First-principles data

formula & system & method & remark & result \\
\hline
amorphous 5:1:6 indium-gallium-zinc oxide & O atom (neighbours In at 2.07 Å (which has 5 O), In at 2.07 Å (5 O), In at 2.12 Å (5 O); 2.74 Å from the defect) at an O vacancy (charge +2; the missing O was bonded to 1 In, 1 Ga and 1 Zn; nearest metals Zn at 2.4 Å, Ga at 2.7 Å, In at 2.8 Å, Zn at 3.2 Å and Zn at 3.3 Å), 1 eV broadening, energy scale calibrated to ZnO's measured peak & r2SCAN with a full core hole & not checked against measurements; a learned potential made the glass & cross section at the 1st of 3 maxima in the O K-edge NEXAFS spectrum 1.10 Mb; absolute height of the 2nd of 3 peaks in the oxygen K-edge absorption spectrum 0.73 Mb; absolute height of the 3rd of 3 oxygen K-edge absorption peaks 0.48 Mb \\
amorphous In-Ga-Zn oxide (In:Ga:Zn = 10:1:1) & O atom (neighbours Zn at 1.99 Å (which has 4 O), In at 2.17 Å (5 O), In at 2.28 Å (6 O), In at 2.38 Å (6 O); 2.6 Å from the defect) at an O vacancy (charge +2; the missing O was bonded to 3 In; nearest metals In at 2.4 Å, In at 2.6 Å, In at 2.9 Å, In at 2.9 Å and Zn at 3.2 Å), 1 eV broadening, energy scale calibrated to ZnO's measured peak & r2SCAN with half a core hole & not checked against measurements; a learned potential made the glass & cross section at the 1st of 2 maxima in the O K-edge NEXAFS spectrum 1.22 Mb; absolute height of the 2nd of 2 peaks in the oxygen K-edge absorption spectrum 0.89 Mb \\
amorphous InGaZnO4 & O atom (neighbours Ga at 1.88 Å (which has 4 O), Zn at 2.04 Å (4 O), In at 2.11 Å (5 O), Zn at 2.37 Å (4 O); 2.05 Å from the defect) at an O vacancy (charge +2; the missing O was bonded to 2 In and 2 Zn; nearest metals Zn at 2.1 Å, In at 2.3 Å, In at 2.4 Å, Zn at 2.6 Å and Ga at 3.2 Å), 1 eV broadening, energy scale calibrated to ZnO's measured peak & r2SCAN with a full core hole & not checked against measurements; a learned potential made the glass & cross section at the 1st of 2 maxima in the O K-edge NEXAFS spectrum 1.12 Mb; absolute height of the 2nd of 2 peaks in the oxygen K-edge absorption spectrum 0.74 Mb \\
a-InGaO (In:Ga = 3:1) & O atom (neighbours Ga at 1.88 Å (which has 4 O), In at 2.16 Å (6 O), In at 2.25 Å (5 O), In at 2.25 Å (6 O)), defect-free, quenched sample 3, 1 eV broadening, energy scale calibrated to ZnO's measured peak & r2SCAN with a full core hole & not checked against measurements; a learned potential made the glass & cross section at the 1st of 3 maxima in the O K-edge NEXAFS spectrum 0.93 Mb; absolute height of the 2nd of 3 peaks in the oxygen K-edge absorption spectrum 1.16 Mb; absolute height of the 3rd of 3 oxygen K-edge absorption peaks 0.39 Mb \\